Simulation summary

Sn₃NiSr (space group I4mm, tetragonal)
functional: PBE
density: 6.61 g/cm³
E_hull (compound itself excluded from the hull): -25 meV per atom
cohesive energy (E_coh): 3.61 eV/atom
electronic DOS g(E_F): 0.39 per eV per atom

LaS (space group P63/mmc)
functional: r2SCAN
density: 5.41 g/cm³
E_hull (compound itself excluded from the hull): 193 meV per atom
cohesive energy (E_coh): 5.69 eV/atom
electronic DOS g(E_F): 0.56 per eV per atom
measured: LaS (Fm-3m): cohesive energy 281 kcal/mol, or 6.093 eV per atom (298 K); LaS (cubic, Fm-3m): density 5.61 g/cm³ (298 K)

Ti₁₂Sr₁₃GeO₃₉ (space group R-3, rhombohedral)
functional: r2SCAN
density: 5.20 g/cm³
E_hull (compound itself excluded from the hull): 2 meV per atom
cohesive energy (E_coh): 6.37 eV/atom

Ni₃Mg₄Si₄ (space group Pm, monoclinic)
functional: r2SCAN
density: 3.81 g/cm³
cohesive energy (E_coh): 3.88 eV/atom
electronic DOS g(E_F): 0.367 per eV per atom

Mg2Zr5C3N3 (space group R3m)
functional: r2SCAN
density: 5.59 g/cm³
cohesive energy (E_coh): 6.56 eV/atom
electronic DOS g(E_F): 0.183 per eV per atom

Ga2SnS5 (space group Imm2)
functional: r2SCAN+rVV10
density: 3.77 g/cm³
E_hull (compound itself excluded from the hull): 49 meV per atom
cohesive energy (E_coh): 3.77 eV/atom

Ga₃Cu₄TlCl₁₆ (space group Cc, monoclinic)
functional: r2SCAN
density: 3.30 g/cm³
E_hull (compound itself excluded from the hull): 61 meV per atom
cohesive energy (E_coh): 2.96 eV/atom

Sn₂CaF₆ (space group P-1, triclinic)
functional: r2SCAN+rVV10
density: 4.52 g/cm³
E_hull (compound itself excluded from the hull): -8 meV per atom
cohesive energy (E_coh): 4.67 eV/atom

Li₂TeO₄ (space group P2/c, monoclinic)
functional: r2SCAN
density: 4.56 g/cm³
cohesive energy (E_coh): 4.02 eV/atom
measured: Li2TeO4 (tetragonal, distorted inverse spinel, P4122): density 4.48 g/cm³ (measured density)

Sn₃Pt₂RuDy₃ (space group P-62m, hexagonal)
functional: r2SCAN
density: 11.59 g/cm³
E_hull (compound itself excluded from the hull): -34 meV per atom
electronic DOS g(E_F): 0.54 per eV per atom

ZnIrLaAs₂ (space group P4/nmm, tetragonal)
functional: r2SCAN
density: 9.20 g/cm³
E_hull (compound itself excluded from the hull): 150 meV per atom
cohesive energy (E_coh): 4.49 eV/atom
electronic DOS g(E_F): 0.23 per eV per atom

PbBiReO7 (space group R-3)
functional: r2SCAN+rVV10
density: 7.34 g/cm³
E_hull (compound itself excluded from the hull): 87 meV per atom
cohesive energy (E_coh): 4.75 eV/atom

AlCuTe₂ (space group Cmmm, orthorhombic)
functional: r2SCAN
density: 4.97 g/cm³
cohesive energy (E_coh): 3.37 eV/atom
measured: AlCuTe2 (chalcopyrite, I-42d): density 5.5 g/cm³

AlEuF₅ (space group C2/m, monoclinic)
functional: r2SCAN
density: 5.38 g/cm³
E_hull (compound itself excluded from the hull): 49 meV per atom
cohesive energy (E_coh): 5.38 eV/atom

NaRu2As2 (space group I4/mmm)
functional: r2SCAN+rVV10
density: 7.06 g/cm³
cohesive energy (E_coh): 4.53 eV/atom
electronic DOS g(E_F): 0.471 per eV per atom

NiTaNbSe6 (space group R3m)
functional: r2SCAN+rVV10
density: 7.02 g/cm³
cohesive energy (E_coh): 4.76 eV/atom
electronic DOS g(E_F): 0.415 per eV per atom